compound & space group & functional & remark & result \\
\hline
triclinic C$_{15}$H$_{18}$N$_{2}$ & P$\bar{1}$, No. 2 & r2SCAN+rVV10 & - & shear modulus 5.2 GPa; Young's modulus 13.5 GPa; Poisson ratio 0.30; density 1.25 g/cm³; hydrostatic bulk modulus 10.6 GPa; universal anisotropy index 3.0 \\
monoclinic In$_{5}$Pd$_{2}$Sc$_{4}$ & P2/m, No. 10 & r²SCAN & metallic, and in good metals electrons carry most of the heat & bulk over shear modulus 2.06; longitudinal sound speed 4.36 km/s; transverse sound speed 2.37 km/s; mean sound speed 2.64 km/s; Debye temperature 284 K; minimum lattice thermal conductivity 0.66 W/(m K) \\
orthorhombic Al$_{3}$GaSc$_{2}$ & Pmm2, No. 25 & r²SCAN & - & permittivity at 633 nm (ε1) 0.16; permittivity at 633 nm (ε2) 20 \\
tetragonal Ga$_{3}$CdSr & I$\bar{4}$m2, No. 119 & r²SCAN & - & nearest neighbours (Ga–Ga) 2.51 Å; nearest neighbours (Cd–Ga) 2.71 Å; nearest neighbours (Sr–Ga) 3.38 Å \\